At the r2SCAN ΔSCF on r2SCAN+rVV10 geometries level, a C atom (in a molecule with no bond to the surface; bonded to H, 2 C and Hf; one of 5 alike) of intact adsorbed HfCp(NMe2)3 on Si(100)-(2×1), with one OH and one H on each dimer, and every OH on the same side of the row (coverage 0.85 per nm²) (remark: its lab check passed, but had no case like this; the surface is metastable, as it has a lower form) shows a C 1s core ionization energy (relative to the vacuum level of the surface with no adsorbate, calibrated using one experimental peak) of 289.70 eV.
At the RPBE ΔSCF on r2SCAN+rVV10 geometries level, a C atom (in C2H6N; bonded to 3 H and N; one of 2 alike) of reacted Sn(NMe2)4 (split into C6H18N3Sn (on Cu) and C2H6N (on Cu)) on pristine Cu(111) (at a coverage of 0.67/nm²) (remark: its lab check passed, but had no case like this; other products may be lower) shows a C 1s core-level binding energy relative to EF (calibrated against one experimental peak) of 284.96 eV.
At the PBEsol ΔSCF on r2SCAN+rVV10 geometries level, a C atom (in C5H9N2, which has no bond to the surface; bonded to H, C and N; one of 2 alike) of reacted 1,3-dimethylimidazol-2-ylidene (turned into C5H9N2 (with H from the slab, with no bond to the surface)) on amorphous SiO2 surface with OSiMe3 and OH densities of 2.1 and 2.1 nm⁻², respectively (at a coverage of 0.69/nm²) (remark: its lab check passed, but had no case like this; one small patch, and a learned potential made the glass; the surface is metastable, as it has a lower form; other products may be lower) shows a C 1s core ionization energy (relative to the vacuum level of the surface with no adsorbate, calibrated using one experimental peak) of 291.76 eV.
At the HSE06 ΔSCF on r2SCAN+rVV10 geometries level, a C atom (in CH3; bonded to 3 H, and to O of the surface) of reacted AlMe2Cl (split into CH3AlCl (on Cu and O) and CH3O (with O from the slab, with no bond to the surface)) on clean (111) surface of Cu2O (at a coverage of 0.81/nm²) (remark: its lab check passed, but had no case like this; another termination may be more stable; the surface is metastable, as it has a lower form; other products may be lower; less sure, as electrons probably drifted into a level that the hole pulls down) shows a C 1s core ionization energy (relative to the vacuum level of the surface with no adsorbate, calibrated using one experimental peak) of 291.79 eV.
According to r2SCAN ΔSCF on r2SCAN+rVV10 geometries, a C atom (in a molecule with no bond to the surface; bonded to O and Mo; one of 6 alike) of intact adsorbed Mo(CO)6 on a-HfO2 functionalized with OH at 6.7 groups/nm² (at a coverage of 0.84/nm²) (remark: its lab check passed, but had no case like this; one small patch, and a learned potential made the glass; less sure, as electrons probably drifted into a level that the hole pulls down) has a C 1s core ionization energy (relative to the vacuum level of the surface with no adsorbate, calibrated using one experimental peak) of 292.56 eV.
At the PBEsol ΔSCF on r2SCAN+rVV10 geometries level, a C atom (in C2H5; bonded to 2 H and C, and to 2 Ru of the surface) of reacted ZnEt2 (split into C2H5Zn (on Ru) and C2H5 (on Ru)) on Ru(0001) slab with an ordered (2×2) overlayer of O adatoms in threefold hcp positions (¼ monolayer) (at a coverage of 0.57/nm²) (remark: its lab check passed, but had no case like this; other products may be lower) shows a C 1s core-level binding energy relative to EF (calibrated against one experimental peak) of 283.92 eV.
At the PBEsol ΔSCF on r2SCAN+rVV10 geometries level, a C atom (in C2H6Al; bonded to 3 H and Al; C-Al 1.97 Å) of the adsorbed product of the step O-H* + AlMe3 → O-AlMe2* + CH4 on hydroxylated anatase TiO2(001), with 4.7 terminal OH per nm² (coverage 0.78 per nm²) (remark: its lab check passed, but had no case like this; the real surface's full reconstruction is left out; the product may have lower forms) shows a C 1s core ionization energy (relative to the vacuum level of the surface with no adsorbate, calibrated using one experimental peak) of 288.45 eV.
According to r2SCAN ΔSCF on r2SCAN+rVV10 geometries, a C atom (bonded to H and 2 C; one of 4 alike) of intact adsorbed HfCp(NMe2)3 on uncovered (111) face of CoSi2 with a terminal silicon–cobalt–silicon trilayer (at a coverage of 0.91/nm²) (remark: its lab check passed, but had no case like this; partly dissociated, with a bond stretched by over 18%; the hole is probably overscreened in this small cell; a charge-transfer final state, so the main line may lie higher) has a C 1s core-level binding energy relative to EF (calibrated against one experimental peak) of 284.01 eV.
At the PBEsol ΔSCF on r2SCAN+rVV10 geometries level, a C atom (bonded to H, C and 2 Co) of intact adsorbed dicobalt hexacarbonyl tert-butylacetylene on distorted, bare (100) slab of cubic TaN (at a coverage of 0.65/nm²) (remark: its lab check passed, but had no case like this; the thin slab distorts; the surface is metastable, as it has a lower form; a lower magnetic state wasn't used; partly dissociated, with a bond stretched by over 18%; the slab is probably too thin, so it may be 0.4 eV off) shows a C 1s core-level binding energy relative to EF (calibrated against one experimental peak) of 283.68 eV.
At the PBEsol ΔSCF on r2SCAN+rVV10 geometries level, a C atom (in C5H5; bonded to H and 2 C, and to Pt of the surface; one of 3 alike) of the adsorbed product of the step RuCp2 → Ru(C5H5)* + C5H5* on Pt(111), with a quarter layer of O in fcc hollows (2×2) (coverage 0.94 per nm²) (remark: its lab check passed, but had no case like this; the program warned about the relaxation's electronic state; the product may have lower forms) shows a C 1s core-level binding energy relative to EF (calibrated against one experimental peak) of 283.88 eV.
According to PBEsol ΔSCF on r2SCAN+rVV10 geometries, a C atom (bonded to 2 H, C and Zn, and to Al of the surface; C-C 1.57 Å, C-Zn 1.96 Å, C-surface Al 2.20 Å) of intact adsorbed ZnEt2 on AlN(0001), with three F for every four top Al atoms (coverage 1.00 per nm²) (remark: its lab check passed, but had no case like this; the slab has an unscreened polarization field; the slab's own field lowers the top's lines by roughly 0.55 eV against the substrate's; at best metastable, as a reacted form is lower; a bond of the surface opens) has a C 1s core ionization energy (relative to the vacuum level of the surface with no adsorbate, calibrated using one experimental peak) of 290.38 eV.
According to PBEsol ΔSCF on r2SCAN+rVV10 geometries, a C atom (in C8H12Pt; bonded to 3 H and Pt; C-Pt 2.05 Å) of reacted Pt(MeCp)Me3 (split into C9H15Pt (on N and Si) and H (on N)) on beta-Si3N4 (0001) (clean surface) (at a coverage of 0.67/nm²) (remark: its lab check passed, but had no case like this; the surface is metastable, as it has a lower form; other products may be lower) has a C 1s core ionization energy (relative to the vacuum level of the surface with no adsorbate, calibrated using one experimental peak) of 289.68 eV.
At the PBEsol ΔSCF on r2SCAN+rVV10 geometries level, a C atom (bonded to H and 2 C, and to Ge of the surface; one of 2 alike) of intact adsorbed Ru(EtCp)2 on bare Ge(100), with buckled dimers (p(2×2)) (coverage 0.78 per nm²) (remark: its lab check passed, but had no case like this; partly dissociated, with a bond stretched by over 18%) shows a C 1s core ionization energy (relative to the vacuum level of the surface with no adsorbate, calibrated using one experimental peak) of 289.15 eV.
According to PBEsol ΔSCF on r2SCAN+rVV10 geometries, a C atom (bonded to 2 H, C and Zn, and to Zr of the surface) of intact adsorbed ZnEt2 on clean (-111) face of ZrO2 in the monoclinic phase (at a coverage of 0.75/nm²) (remark: its lab check passed, but had no case like this) has a C 1s core ionization energy (relative to the vacuum level of the surface with no adsorbate, calibrated using one experimental peak) of 288.68 eV.
According to PBEsol ΔSCF on r2SCAN+rVV10 geometries, a C atom (in C4H12NSi; bonded to 2 H, N and C; one of 2 alike) of the adsorbed product of the step O-H* + SiH2(NEt2)2 → O-SiH2(NEt2)* + HNEt2 on (111) facet of In2O3 in the bixbyite structure, hydroxylated to 3.4 bridging OH per nm² (at a coverage of 0.56/nm²) (remark: its lab check passed, but had no case like this; the product may have lower forms) has a C 1s core ionization energy (relative to the vacuum level of the surface with no adsorbate, calibrated using one experimental peak) of 290.00 eV.
At the RPBE ΔSCF on r2SCAN+rVV10 geometries level, a C atom (bonded to H, 2 C and Ru; C-C 1.42 to 1.44 Å, C-Ru 2.24 Å; one of 5 alike) of intact adsorbed RuCp2 on pristine Ir(111) (at a coverage of 0.98/nm²) (remark: its lab check passed, but had no case like this; partly dissociated, with a bond stretched by over 18%; at best metastable, as a reacted form is lower; a charge-transfer final state, so the main line may lie higher) shows a C 1s core-level binding energy relative to EF (calibrated against one experimental peak) of 284.56 eV.
According to PBEsol ΔSCF on r2SCAN+rVV10 geometries, a C atom (bonded to H, O and 2 C) of intact adsorbed iPrOH on clean (100) surface of MgO (at a coverage of 0.71/nm²) has a C 1s core ionization energy (relative to the vacuum level of the surface with no adsorbate, calibrated using one experimental peak) of 291.29 eV.
At the r2SCAN ΔSCF on r2SCAN+rVV10 geometries level, a C atom (bonded to H, N and C; one of 2 alike) of intact adsorbed pyridine on clean (110) surface of InP (at a coverage of 0.68/nm²) (remark: its lab check passed, but had no case like this; less sure, as electrons probably drifted into a level that the hole pulls down) shows a C 1s core ionization energy (relative to the vacuum level of the surface with no adsorbate, calibrated using one experimental peak) of 291.07 eV.
According to r2SCAN ΔSCF on r2SCAN+rVV10 geometries, a C atom (in a molecule with no bond to the surface; bonded to 3 H and N; one of 2 alike) of intact adsorbed SiMe3(NMe2) on hydroxylated α-Al2O3(0001), with 15.3 bridging OH per nm² (coverage 0.73 per nm²) (remark: its lab check passed, but had no case like this) has a C 1s core ionization energy (relative to the vacuum level of the surface with no adsorbate, calibrated using one experimental peak) of 290.42 eV.
According to PBEsol ΔSCF on r2SCAN+rVV10 geometries, a C atom (in C8H23N2Si; bonded to 3 H and C; one of 4 alike) of reacted SiH2(NEt2)2 (turned into C8H23N2Si (with H from the slab, on Ga and O)) on amorphous InGaZnO4 with 6.9 OH per nm² (coverage 0.43 per nm²) (remark: its lab check passed, but had no case like this; one small patch, and a learned potential made the glass; the surface is metastable, as it has a lower form; other products may be lower) has a C 1s core ionization energy (relative to the vacuum level of the surface with no adsorbate, calibrated using one experimental peak) of 289.81 eV.
According to RPBE ΔSCF on r2SCAN+rVV10 geometries, a C atom (in C11H19O2; bonded to H and 2 C) of reacted 2,2,6,6-tetramethyl-3,5-heptanedione (enol) (split into C11H19O2 (on Mo) and H (on O)) on Mo(110)-(2×1)-O (θ = 1/2, 3-fold hollow sites) (at a coverage of 0.55/nm²) (remark: its lab check passed, but had no case like this; other products may be lower) has a C 1s core-level binding energy relative to EF (calibrated against one experimental peak) of 283.96 eV.
According to PBEsol ΔSCF on r2SCAN+rVV10 geometries, a C atom (in C4H10AlO; bonded to 3 H and Al) of reacted AlMe2(OiPr) (split into C4H10AlO (on Ga and N) and CH3 (on Ga)) on clean (10-10) surface of GaN (at a coverage of 1.01/nm²) (remark: its lab check passed, but had no case like this; other products may be lower) has a C 1s core ionization energy (relative to the vacuum level of the surface with no adsorbate, calibrated using one experimental peak) of 288.88 eV.